{"compound": "ScHfSi", "space_group": "P6_3/mmc, no. 194", "system": "neutral missing hafnium atom, 36-atom cell, from the pure elements", "method": "PBE", "remark": "doubtful: it includes the strain energy of another functional's geometry", "defect formation energy [eV]": -0.16}
{"compound": "tungsten carbide", "space_group": "R3m, no. 160", "system": "neutral missing carbon atom (site 1 of 2), 28-atom cell, C-rich", "method": "rev-vdW-DF2", "defect formation energy [eV]": 0.02}
{"compound": "Ta2WReS8", "space_group": "Pmm2, no. 25", "system": "neutral missing tantalum atom (site 2 of 2), 24-atom cell, from the pure elements", "method": "LDA", "remark": "doubtful: it includes the strain energy of another functional's geometry", "defect formation energy [eV]": 7.47}
{"compound": "InGa3Te4", "space_group": "P3m1, no. 156", "system": "neutral tellurium antisite on the indium site, 32-atom cell, from the pure elements", "method": "PET-OMat-S+D3(BJ) (machine-learned potential)", "defect formation energy [eV]": 1.63}
{"compound": "PtMoO4", "space_group": "Cmmm, no. 65", "system": "neutral molybdenum antisite on the platinum site, 24-atom cell, from the pure elements", "method": "PBEsol", "defect formation energy [eV]": -3.48}
{"compound": "NbMoS4", "space_group": "P-6m2, no. 187", "system": "neutral niobium antisite on the molybdenum site, 24-atom cell, from the pure elements", "method": "PBE", "remark": "doubtful: it includes the strain energy of another functional's geometry", "defect formation energy [eV]": -0.41}
{"compound": "Y2Sc3AlN6", "space_group": "C2/m", "system": "neutral N interstitial, 36-atom cell, from the pure elements", "method": "MACE-MPA-0+D3(BJ) (machine-learned potential)", "defect formation energy [eV]": 2.08}
{"compound": "CsRbFCl", "space_group": "P4mm, no. 99", "system": "neutral missing chlorine atom, 32-atom cell, from the pure elements", "method": "PBE", "defect formation energy [eV]": 4.35}
{"compound": "Ba2TiTaO6", "space_group": "P4/mmm", "system": "neutral Ba vacancy, 30-atom cell, from the pure elements", "method": "BLYP", "remark": "doubtful: it includes the strain energy of another functional's geometry", "defect formation energy [eV]": 2.74}
{"compound": "CrTiZrN3", "space_group": "P3m1, no. 156", "system": "neutral missing nitrogen atom (next to 3 Ti and 3 Zr), 24-atom cell, from the pure elements", "method": "PBE", "defect formation energy [eV]": 2.82}
{"compound": "Pb3SSe2", "space_group": "Immm, no. 71", "system": "neutral missing selenium atom, 30-atom cell, from the pure elements", "method": "r2SCAN", "remark": "doubtful: it includes the strain energy of another functional's geometry", "defect formation energy [eV]": 2.71}
{"compound": "magnesium metal", "space_group": "Fm-3m, no. 225", "system": "neutral nitrogen at an interstitial site, 27-atom cell, from the pure elements", "method": "RPBE", "defect formation energy [eV]": -0.80}
{"compound": "filled skutterudite LaFe4P12", "system": "neutral missing phosphorus atom, 34-atom cell, from the pure elements", "method": "MACE-MPA-0 (machine-learned potential)", "defect formation energy [eV]": 2.86}
{"compound": "In2GaN3", "space_group": "P3m1", "system": "neutral In-on-Ga antisite (site 2 of 2), 36-atom cell, from the pure elements", "method": "PET-OMat-S (machine-learned potential)", "defect formation energy [eV]": 0.63}
{"compound": "α-quartz silicon dioxide", "system": "neutral missing silicon atom, 27-atom cell, O-rich", "method": "LDA", "defect formation energy [eV]": 7.80}
{"compound": "Mo2S3Te", "space_group": "P3m1, no. 156", "system": "neutral missing sulfur atom (site 3 of 3), 24-atom cell, from the pure elements", "method": "rev-vdW-DF2", "defect formation energy [eV]": 3.49}